Computed values

With PBE0, we obtain for Bi3InS3Se3 [R3m] ((001) in-plane biaxial strain of +1%) a theoretical direct gap Eg,dir of 1.491 eV.

Calculations on Ga3AlAs4 [P3m1] (uniaxial [0001] strain of +2.4%) with SevenNet-0+D3(BJ) (machine-learned potential) yield an average volume per atom of 23.2 Å^3/atom.

Calculations on EuBaHfTiO6 [F-43m] ((001) in-plane biaxial strain of -2%) with PBE yield a D_calc of 7.758 g/cm3, a mean nearest-neighbour (NN) spacing of 2.144 Å, a shortest O–neighbor distance in the first coordination shell of 1.943 Å, a longest O bond length in the first coordination shell of 2.095 Å and a lattice strain Δd/d0 of the (001) planes of 1.274 %.

Calculations on Pb2SSe [R-3m] with PBEsol yield a D_calc of 8.091 g/cm3, a mean nearest-neighbour (NN) spacing of 2.979 Å, an a-axis length of 4.241 Å, a c-axis length of 20.77 Å and a mean bond length between the Pb site and its 6 nearest neighbours of 2.999 Å.

Calculations on rutile vanadium dioxide [P42/mnm] with PET-OMat-S (machine-learned potential) (remark: doubtful: it relaxed to a cell whose proportions differ from the given one's by over 8%) yield an isotropic shear modulus μ (Hill approximation) of 111.7 GPa, a Young's modulus (Voigt–Reuss–Hill average) of 287.4 GPa, a C11 of 313.3 GPa, a C12 of 193.5 GPa, a C13 of 162.0 GPa and a C33 of 355.4 GPa.

Calculations on half-Heusler ScAuSn [F-43m] (uniaxial [001] strain of +3%) with PBEsol (remark: without LO-TO splitting) yield a top zone-centre optical mode of 207 1/cm.

With r²SCAN, we obtain for InGaAlP3 [Imm2] (biaxially strained by +3% in the (001) plane, cell otherwise fixed) a CBM effective mass of 0.15 m₀.

With PBEsol, we obtain for Cs2AgTlCl6 [P4/mmm] an average volume per atom of 29.0 Å^3/atom.

Calculations on Ti3Cu [Pm-3n] with EAM (force field) yield a polycrystalline longitudinal elastic wave velocity vl of 5.011 km s⁻¹, a transverse sound velocity vt of the polycrystalline aggregate of 2.249 km s⁻¹ and a Debye temperature from elastic constants of 296.9 K.

With MACE-MPA-0 (machine-learned potential), we obtain for TaGeC2 [P3m1] (P3m1 site ordering, fraction of unlike pairs = 38%) an isotropic shear modulus μ (Hill approximation) of 61.72 GPa, a Young's modulus (Voigt–Reuss–Hill average) of 165.2 GPa, a frequency of the highest optical mode at Γ in the computed cell of 635.4 1/cm and a total energy with respect to the P63mc-ordered phase of -11.41 meV atom⁻¹.

With HSE06, we obtain for a 2D sheet of PbO (lead(II) oxide) a CBM depth below vacuum of 1.78 eV.

With WC, we obtain for CaNi2P2 [I4/mmm] (uniaxial [001] strain of +2.4%) a D(E) averaged from about 0.2 eV below to about 0.2 eV above EF of 0.454 states/eV per atom.